Calculated properties

r2SCAN gives an H on metal at an O vacancy holding two H (charge 0) in low-density a-InGaZnO$_4$ (ρ = 5.24 g/cm³) (remark: such values missed their lab check, which had only other elements; a learned potential made the glass; some sites include a lasting rearrangement of the glass) a mean magnitude of the ²H quadrupolar coupling constant C_Q over 16 sites of 0.065 MHz, a min abs(C_Q) for ²H over 16 sites of 0.032 MHz, a maximum magnitude of the ²H quadrupolar coupling constant C_Q over 16 sites of 0.085 MHz and a site-to-site variation in the absolute ²H quadrupole coupling constant C_Q (1σ, 16 sites) of 0.014 MHz.